At the DFT-r2SCAN level, Y3Rh2Sn3 (space group Cmcm) shows a 400–700 nm absorption cross section per volume of a sphere in water in the small-particle limit of 18 μm²/μm³ and a 700–1350 nm absorption cross section per volume of a sphere in water in the small-particle limit of 7.1 μm²/μm³. At the DFT-r2SCAN level, HfMnB4 (space group P6/mmm, hexagonal) shows a 400–700 nm absorption cross section per volume of a sphere in water in the small-particle limit of 15 μm²/μm³ and a 700–1350 nm absorption cross section per volume of a sphere in water in the small-particle limit of 5.2 μm²/μm³.